When the reaction MoCl4* → MoCl3* + Cl* (further dissociation; following MoCl5 → MoCl4* + Cl*; the grafted Mo is bonded to four W of the surface) on clean W(110) (1.13 nm² simulation cell) is calculated with transition-state theory on r2SCAN+rVV10 (remark: not checked against measurements), the log10 of the rate constant of crossing the barrier in s⁻¹ (100 °C) is 11.3, the log10 of the rate constant of crossing the barrier in s⁻¹ (200 °C) is 11.6, the log10 of the rate constant of crossing the barrier in s⁻¹ (300 °C) is 11.7 and the log10 of the rate constant of crossing the barrier in s⁻¹ (400 °C) is 11.9.

We ran DD-PBE0 on a single N-for-O substitution in a low-density model of amorphous InGaZnO4 at 4.75 g/cm³ (remark: a learned potential made the glass; not checked against measurements, and a related check on crystals missed; a single hole may be bound too weakly) and found that its standard deviation over sites of the transition level (+1/0) is 0.46 eV, its standard deviation over sites of the transition level (0/-1) is 0.30 eV, its standard deviation over sites of the transition level above valence band (+1/0) is 0.47 eV and its standard deviation over sites of the transition level above valence band (0/-1) is 0.39 eV.

When interstitial Ar at the (111) extrinsic stacking fault in Si (Fd-3m) (charge q = 0, vs. its ground-state bulk site) is calculated with r2SCAN (VASP) (remark: not checked against measurements), the site energy (0.4 Å from the fault's middle, beside 4 Si) is 0.032 eV, the site energy (1.3 Å from the fault's middle, beside 1 Si) is -0.072 eV, the site energy (3.1 Å from the fault's middle, beside 6 Si) is -1.728 eV, the site energy (13.0 Å from the fault's middle, beside 4 Si) is 0.001 eV and the site energy (14.6 Å from the fault's middle, beside 1 Si) is 0.228 eV.

When an H atom (of a hydroxyl; nearest O at 0.970 and 2.42 Å; its O has In at 2.15 Å (which has 6 O), In at 2.16 Å (5 O), In at 2.64 Å (6 O)) at interstitial H (charge +1; as a hydroxyl; nearest metals In at 2.5 Å, In at 2.6 Å, In at 2.9 Å, In at 3.2 Å and Zn at 3.2 Å) in amorphous In-Zn oxide (In:Zn = 1:1) is calculated with HSE06 on r2SCAN geometries (remark: such values missed their lab check, which had only other elements; a learned potential made the glass; includes a lasting rearrangement of the glass), the quadrupole coupling C_Q of ²H is 0.291 MHz and the field-gradient asymmetry η is 0.04.